Task: estimate the RPBE//rev-vdW-DF2 result for the Ni(111) surface with adsorbed Ni(cyclo[CCHCHCHCH])(CH2CHCH2) (remark: the same calculation in rev-vdW-DF2 missed its lab check).
Answer: formation energy E_f with respect to solid nickel and gaseous CH4 and H2 10.38 eV

Q: What does r2SCAN give for interstitial H (charge 0; as H on metal; nearest metals Zn at 1.8 Å, Ga at 3.1 Å, Zn at 3.2 Å, In at 3.2 Å and In at 3.3 Å) in reduced-density amorphous InGaZnO4 (ρ = 5.24 g cm⁻³) (remark: not checked against measurements; a learned potential made the glass; this form is never the stable one in HSE06)?
A: The In, Ga and H hyperfine-induced ESR width (SD of the full spectrum about its centre) is 19.4 mT, the square root of the second central moment of the full EPR spectrum due to In, Ga and H hyperfine interactions without the nucleus contributing most is 4.3 mT and the participation ratio P of the spin distribution (~170-atom cell, whole cell = 1) is 0.025.

Q: What does RPBE on rescaled r2SCAN geometries give for a substrate-free layer, 1.09 nm thick, parallel to the (110) plane of Ir [#225] (8 atomic layers thick, top surface covered by an ordered fluorine overlayer at 9.5 atoms nm⁻²) (remark: this method missed its lab check on elements' work functions)?
A: The (Φ_top + Φ_bottom)/2 is 6.04 eV.

Task: estimate the LC-ωPBE-D3(BJ)/SMD//B3LYP-D4 with no outer waters result for the aqueous equilibrium [Zn(H2O)6]²⁺ + C3H5O3⁻ ⇌ [Zn(C3H5O3)(H2O)5]⁺ + H2O (ligand, in any protonation state: L-lactate) (remark: the same calculation in ωB97M-V/SMD missed its lab check; the method's mean absolute error on like measurements is 8.8 log units).
Answer: log10 of the stability constant at 25 °C 5.1

Task: estimate the rev-vdW-DF2 result for CH3NH2 on Si-terminated tetragonal MoSi2(112).
Answer: adsorption-induced change in zero-point energy 0.09 eV, adsorbate net charge from Bader charge analysis 0.01 e, adsorption-induced work function change at a coverage of one adsorbate per 1.24 nm² -1.07 eV and highest adsorbate normal-mode frequency (harmonic approximation) 3370 1/cm

Task: estimate the ωB97M-V//ωB97X-D3(BJ) result for the gas-phase dissociation GaCl2(NHtBu)⁺ → GaCl(NHtBu)⁺ + Cl (remark: not checked against measurements; the ion is at best metastable).
Answer: 0 K dissociation energy 2.58 eV

Q: What does HSE06 + Boltzmann transport with a constant mean free path give for CaIn2 [#194] (relaxed using the r2SCAN functional) (remark: the same calculation in r2SCAN missed its lab check; the mean Hall coefficient's sign depends on the scattering that is assumed; so anisotropic that a polycrystal's value can lie far from the mean)?
A: The normal Hall coefficient at 295 K (low field along a, negative for n-type conduction) is -0.916 ×10⁻¹⁰ m³/C, the low-field ordinary RH (295 K, H ∥ c) is -13.3 ×10⁻¹⁰ m³/C and the direction-averaged ordinary low-field Hall coefficient RH at 295 K (negative for electrons) is -5.04 ×10⁻¹⁰ m³/C.

Q: What does r2SCAN+rVV10 give for MoCl5 adsorbed on Ru(0001), with a quarter layer of O in hcp hollows (2×2) (coverage 0.99 per nm², intact) (remark: at best metastable, as a reacted form is lower in r2SCAN+rVV10)?
A: The Q_Bader(adsorbate), net is -0.63 e, the change in work function on adsorption (ΔΦ) is 1.09 eV and the absolute Hirshfeld spin moment of the adsorbate is 1.81 μ_B.

Q: What does r2SCAN+rVV10 give for the reaction [C4H8O]* + Ru(dmbd)(CO)3 → [C4H8O]Ru(dmbd)(CO)2* + CO (Ru(dmbd)(CO)3 = tricarbonyl(2,3-dimethylbutadiene)ruthenium) at a full inhibitor layer of butanal (bound by butanal → C4H8O*; 0.9 per nm²) on amorphous Si3N4 with 4.3 NH2 and 4.3 NH per nm² (1.16 nm² cell) (remark: not checked against measurements; a spectator ligand has slipped on or left its metal; its edge-sharing tetrahedra may be unusually reactive; one patch of a glass that a learned potential made; the slab has a lower form)?
A: The reaction energy before product desorption, relative to the separated reactants is 1.78 eV and the reaction energy from the separated reactants to the separated products is 2.00 eV.

Task: estimate the ωB97M-V//r2SCAN+rVV10 result for the reaction Si-H* + Ru(dmbd)(CO)3 → Si-Ru(CO)3(dmbd·H)* (Ru(dmbd)(CO)3 = tricarbonyl(2,3-dimethylbutadiene)ruthenium) on Si(100)-2×1:H, with a single H on every dimer atom (1.18 nm² supercell) (remark: not checked against measurements).
Answer: reaction energy before product desorption, relative to the separated reactants -0.45 eV

Task: estimate the r2SCAN result for the bcc Mo(110) / Y-terminated CrB-type YSi(010) junction (listed from the bottom up, matched at 14:6 surface cells, strained by up to 1.2%, each crystal's close-packed rows turned from the last one's by 6°) (remark: an idealized interface).
Answer: net sheet charge density of the lower Mo (Bader partitioning) -1.4 e/nm² and net areal Bader charge of the upper YSi layer 1.4 e/nm²

Task: estimate the RPBE on r2SCAN+rVV10 geometries result for lone nickel atom on a free-standing one-layer 1H-MoS2 membrane with one vacant S column (two S atoms missing) (remark: the same calculation in r2SCAN+rVV10 missed its lab check).
Answer: maximum binding energy over all sites, relative to the free atom (positive = bound) 3.36 eV and ΔE_min (ref. adatom on pristine sheet) -0.72 eV

Task: estimate the r2SCAN on r2SCAN+rVV10 geometries result for the reaction B-O + HF → B-F + H-O of one molecule with one B-O bond in borophosphosilicate glass with three B and two P to 14 Si (modelled as Si28B6P4O75) (at one 1.37 Å bond picked for a low transition state, with the attacked B bonded to 3 O, and the leaving O to 1 B and 1 Si at an angle of 127° to the bond) (remark: not checked against measurements; the glass is a bond-switching model).
Answer: initial-state energy (molecule next to the bond) referenced to the free gas and the bare glass -0.33 eV

Q: What does HSE06-D3(BJ)//r2SCAN+rVV10 give for the reaction O-H* + Si(OH)(OtBu)3 → O-Si(OtBu)3* + H2O (Si(OH)(OtBu)3 = tris(tert-butoxy)(hydroxy)silane) on methylated amorphous SiO2 (a model of SiOCH), with 2.8 Si-CH3 and 1.4 OH per nm² (1.45 nm² cell) (remark: not checked against measurements; one patch of a glass that a learned potential made; the slab may have a lower form)?
A: The reaction energy before product desorption, relative to the separated reactants is -1.15 eV, the reaction energy from the separated reactants to the separated products is -0.86 eV and the energy cost of desorbing the volatile by-product is 0.29 eV.

Task: estimate the rev-vdW-DF2 result for *MoOCl2 → *MoCl2 + *O over Mo(321).
Answer: d(Mo–O) at the transition state for the bond being cleaved 3.00 Å, imaginary frequency of the transition state (magnitude, rigid slab) 132 1/cm, net Bader charge on the adsorbate in the activated complex -1.78 e and ΔZPE‡ (forward) -0.02 eV

Task: estimate the B2GP-PLYP-D3(BJ)//ωB97X-D3(BJ) result for the reaction IrO2Cl2(g) + e⁻ → IrOCl2⁺(g) + O(g) + 2e⁻ (remark: not checked against measurements; spin-contaminated).
Answer: thermochemical reaction threshold ΔE(0 K) 12.52 eV